1. (133)-oriented Ba3Bi5 surface (space group #43): r2SCAN+rVV10 surface energy γ 0.5 J/m^2
2. LiSn4Se5 (space group I4/m), (110) surface: r2SCAN+rVV10 surface energy γ 0.4 J/m^2
3. Rb2MoO4 (space group C2/m), (11-1) surface: DFT-r2SCAN surface energy γ 0.2 J/m^2
4. NaZn4Sb3 (space group P63/mmc), (0001) surface: r2SCAN+rVV10 surface energy γ 0.5 J/m^2
5. (21-30)-oriented Rb2Te2 surface (space group #189): r2SCAN+D3 (remark: may be polar) surface energy γ 0.3 J/m^2
6. (310)-oriented MgCd2S3 surface (space group #36): DFT-r2SCAN surface energy γ 0.5 J/m^2
7. (112)-oriented scheelite NaReO4 surface: DFT-r2SCAN surface energy γ 0.2 J/m^2
8. (103)-oriented HfMoN2 surface (space group #62): DFT-r2SCAN surface energy γ 2.0 J/m^2
9. (120)-oriented KSbS2 surface (space group #14): r2SCAN+rVV10 surface energy γ 0.3 J/m^2
10. (012)-oriented Ag2SO3 surface (space group #14): DFT-r2SCAN surface energy γ 0.4 J/m^2
11. (213)-oriented chalcopyrite BeSnAs2 surface: DFT-r2SCAN (remark: may be polar) surface energy γ 1.0 J/m^2
12. (100)-oriented Ca3Ga2N4 surface (space group #15): DFT-r2SCAN surface energy γ 1.1 J/m^2
13. (211)-oriented Sr2ZnN2 surface (space group #139): DFT-r2SCAN surface energy γ 0.8 J/m^2
14. Ca2La2In2N (space group I41/amd), (100) surface: DFT-r2SCAN surface energy γ 0.8 J/m^2
15. AgZnInTe3 (space group Cc), (010) surface: r2SCAN+rVV10 surface energy γ 0.4 J/m^2
16. (101)-oriented Na3CuTe2 surface (space group #62): r2SCAN+rVV10 surface energy γ 0.4 J/m^2
17. (201)-oriented ErNi4As2 surface (space group #136), non-spin-polarized: DFT-r2SCAN surface energy γ 1.5 J/m^2
18. (12-38)-oriented Sc3MgAu4 surface (space group #166): r2SCAN+rVV10 surface energy γ 1.5 J/m^2
19. (10-17)-oriented Pb2PoTe surface (space group #166): r2SCAN+rVV10 surface energy γ 0.4 J/m^2
20. (21-31)-oriented Ti6Si2B surface (space group #189): DFT-r2SCAN surface energy γ 2.5 J/m^2
21. (201)-oriented HfMn3Pd12 surface (space group #123): DFT-r2SCAN surface energy γ 1.8 J/m^2
22. (11-1)-oriented LaMoO4 surface (space group #15): DFT-r2SCAN surface energy γ 0.9 J/m^2
23. (102)-oriented Y2InSn3 surface (space group #38): DFT-r2SCAN surface energy γ 0.9 J/m^2
24. HoRh6Ge4 (space group P-6m2), (11-21) surface: DFT-r2SCAN surface energy γ 1.8 J/m^2